Simulation summary

With r2SCAN, we obtain for NaGdMo2O8 (I-4, #82) an effective DOS N_v (T = 300 K) of 2.5e+20 cm^-3, a ΔE to next VB (same spin) of 0.00 eV and an energy offset to the valence-band maximum of the other spin channel of 0.03 eV.
Calculations on KLi3Pa2S6 (C2/m, #12) with r2SCAN yield an effective DOS N_v (T = 300 K) of 1.1e+21 cm^-3, a ΔE to next VB (same spin) of 0.01 eV and an energy offset to the valence-band maximum of the other spin channel of 1.93 eV.
Calculations on Tl2W3MoO12 (C2/m) with r2SCAN+U yield an effective DOS N_v (T = 300 K) of 2.6e+19 cm^-3, a ΔE to next VB (same spin) of 0.16 eV and an energy offset to the valence-band maximum of the other spin channel of 1.98 eV.
With r2SCAN+U, we obtain for Pb2Mn2CrO9 (P-1, #2) an effective DOS N_v (T = 300 K) of 2.4e+20 cm^-3, a ΔE to next VB (same spin) of 0.26 eV and an energy offset to the valence-band maximum of the other spin channel of 0.37 eV.
Calculations on In3CrO6 (R-3, #148) with r2SCAN+U yield an effective DOS N_v (T = 300 K) of 1.5e+21 cm^-3, a ΔE to next VB (same spin) of 0.00 eV and an energy offset to the valence-band maximum of the other spin channel of 0.01 eV.
Calculations on AgFeCr4Se8 (F-43m, #216) with r2SCAN yield an effective DOS N_v (T = 300 K) of 2.6e+19 cm^-3, a ΔE to next VB (same spin) of 0.00 eV and an energy offset to the valence-band maximum of the other spin channel of 0.45 eV.
Calculations on EuMg2OsH8 (P-3m1, #164) with r2SCAN yield an effective DOS N_v (T = 300 K) of 5.7e+19 cm^-3, a ΔE to next VB (same spin) of 0.12 eV and an energy offset to the valence-band maximum of the other spin channel of 2.85 eV.
Calculations on MgCrPaO6 (C2) with r2SCAN yield an effective DOS N_v (T = 300 K) of 1.6e+20 cm^-3, a ΔE to next VB (same spin) of 0.91 eV and an energy offset to the valence-band maximum of the other spin channel of 0.79 eV.
With r2SCAN+U, we obtain for K3Li2VF8 (P-3m1) an effective DOS N_v (T = 300 K) of 1.6e+21 cm^-3, a ΔE to next VB (same spin) of 0.00 eV and an energy offset to the valence-band maximum of the other spin channel of 1.33 eV.
With r2SCAN+U, we obtain for Ca3CoAl4O10 (Pca21, #29) an effective DOS N_v (T = 300 K) of 4.3e+20 cm^-3, a ΔE to next VB (same spin) of 0.00 eV and an energy offset to the valence-band maximum of the other spin channel of 0.51 eV.
Calculations on Rb2Nd2PaS6 (C2/m, #12) with r2SCAN+rVV10 yield an effective DOS N_v (T = 300 K) of 6.3e+20 cm^-3, a ΔE to next VB (same spin) of 2.22 eV and an energy offset to the valence-band maximum of the other spin channel of 2.28 eV.
With r2SCAN+U+rVV10, we obtain for CsTlNiBr6 (P312, #149) an effective DOS N_v (T = 300 K) of 5e+20 cm^-3, a ΔE to next VB (same spin) of 0.00 eV and an energy offset to the valence-band maximum of the other spin channel of 0.14 eV.